## Ga2Ir3La3 (Cmcm, No. 63), (110)-oriented surface, 7.8 Å thick layer
mBEEF results
remark: doubtful: it includes the strain energy of another functional's geometry
specific surface energy: 1.07 J m⁻²

## InScSe2 (R3m, No. 160)
SevenNet-0 (machine-learned potential) results
bulk modulus: 37 GPa

## Na6AsPS8 (Pm, No. 6)
r²SCANh results
median optical transition energy: 8.252 eV

## AlV3Zr2 (R-3m, No. 166), substitutional Zn impurity at the Al site, sublattice concentration 1/4
AM05 results
mean density of states in a window of roughly ±0.4 eV centred on EF: 1.512 states/eV per atom